Task: estimate the r2SCAN with HSE06 band edges result for S at the O position in gamma-TeO₂ (4a position (0.17, 0.25, 0.22), optimal growth conditions for forming this defect) (remark: further charges may be stable).
Answer: ΔEf(q = +3) with the Fermi energy at the VBM -2.06 eV, ΔEf(q = +2) with the Fermi energy at the VBM -1.00 eV and ΔEf(q = 0) with the Fermi energy at the VBM 1.75 eV

Task: estimate the r2SCAN+U result for a (010)-oriented surface of AgFeV₂O₇ (silver iron vanadium oxide) (P1̄, No. 2) (terminated by O over AgFeO₂, O and O, from the bulk band edges).
Answer: ionization potential 6.32 eV